Calculated properties

Task: estimate the mBEEF result for the (11-20) surface of BeCdZnTe3 (P3m1) (4.3 Å film) (remark: doubtful: it includes the strain energy of another functional's geometry).
Answer: E_surf 0.15 J/m2

Q: What does r2SCAN+D3(BJ)-ATM give for Cs2RhF4Cl2 (100) (I4/mmm, No. 139) (3.5 Å thin film)?
A: The E_surf is 0.24 J/m2.

Task: estimate the optPBE-vdW result for MgZn2SSe2 (11-20) (P3m1, No. 156) (6.0 Å thin film) (remark: doubtful: it includes the strain energy of another functional's geometry).
Answer: E_surf 0.52 J/m2

Task: estimate the HISS result for the (100) surface of TaMoO4 (Cmmm) (13.9 Å film) (remark: doubtful: it includes the strain energy of another functional's geometry).
Answer: E_surf 0.79 J/m2

Task: estimate the DFT-r2SCAN result for Ir3CuAl4 (110) (P4/mmm, No. 123) (6.3 Å thin film).
Answer: E_surf 1.95 J/m2

Q: What does r2SCAN+SOC give for Nb3Cr (110) (Fm-3m, No. 225) (4.5 Å thin film)?
A: The E_surf is 2.30 J/m2.

Task: estimate the PET-OMat-S (machine-learned potential) result for the (110) surface of TaW2Mo (F-43m) (11.2 Å film).
Answer: E_surf 2.98 J/m2

Q: What does DFT-PBEsol give for CuCdAlS3 (010) (Cm, No. 8) (7.6 Å thin film)?
A: The E_surf is 0.48 J/m2.